Computed values

orthorhombic Ga2ScY in Amm2 / r2SCAN meta-GGA / states at the Fermi level per eV per atom of its element (Y 4d): 0.80 / states at the Fermi level per eV per atom of its element (Sc 3d): 1.01 / states at the Fermi level per eV per atom of its element (Ga 4s): 0.009 / states at the Fermi level per eV per atom of its element (Ga 4p): 0.26
monoclinic Bi2Pd7SrP2 in C2/m / r2SCAN meta-GGA / colour CIELAB (L*): 75 / colour CIELAB (a*): 1 / colour CIELAB (b*): 2 / colour CIELAB (C*): 2
PdAu2In4 in R-3m / r2SCAN meta-GGA / bulk modulus: 82 GPa
triclinic V3OF11 in P1 / r2SCAN+U+rVV10 / formation energy: -2.87 eV per atom
cubic Pd10CaP3 in Fm-3m / r2SCAN meta-GGA / reflectance (450 nm): 46 % / reflectance (550 nm): 52 % / reflectance (633 nm): 59 % / reflectance (650 nm): 59 %
monoclinic Y6N5F in C2/m / HSE06 hybrid DFT / calculated band gap: 0.00 eV
orthorhombic In2PtY in Cmcm / r2SCAN meta-GGA / permittivity at 633 nm (ε1): -1.8 / permittivity at 633 nm (ε2): 22
monoclinic UAg2Tl2S4 in C2/m / r2SCAN meta-GGA / mean Bader basin volume (Tl): 29.4 Å³ / mean Bader basin volume (Ag): 19.2 Å³ / mean Bader basin volume (U): 19.8 Å³ / mean Bader basin volume (S): 26.1 Å³